Computed values

When gallium on the silicon sublattice at a threading edge dislocation with b = 1/3⟨11-20⟩ in hexagonal silicon carbide (SiC) (#186) (4H polytype, b = 1/3⟨11-20⟩, line direction [0001], slip plane (1-100), lowest-energy core found, defect spacing 10.1 Å along the line) is calculated with HSE06 on r²SCAN geometries (remark: the same calculation in r2SCAN missed its lab check in Si; may not be converged with the cell's size; a better reconstructed core would probably bind less), the defect–dislocation binding energy for q = -1, positive for attraction is 1.52 eV and the defect–dislocation binding energy for q = 0, positive for attraction is 2.71 eV.